First-principles data

OSi2≡Si• centre near the SiO2 interface on Si(001) (model 3), 0.7 Å into the Si from interface 2, total charge 0, reaction: Si-H + HF → Si-F + H2 by r²SCAN + transition-state theory with a kT/h prefactor (remark: one path at one site in one model; an end point may not be fully relaxed; not checked against measurements) → log10 of the zero-point-corrected forward rate per second (at 125 °C) -1.0, log10 of the zero-point-corrected forward rate per second (at 400 °C) 4.9
a Ge dangling bond (backed by two Si and one Ge) near the interface of SiO2 on relaxed Si0.5Ge0.5(001), 0.9 Å into the Si0.5Ge0.5 from interface 1, total charge 0, reaction: Ge-H + H2O → Ge-OH + H2 by r²SCAN+rVV10 + transition-state theory with a kT/h prefactor (remark: one path at one site in one model; not checked against measurements) → log10 of the zero-point-corrected forward rate per second (at 125 °C) -12.4, log10 of the zero-point-corrected forward rate per second (at 400 °C) -1.8, log10 of the zero-point-corrected reverse rate per second (at 125 °C) 3.1, log10 of the zero-point-corrected reverse rate per second (at 400 °C) 7.4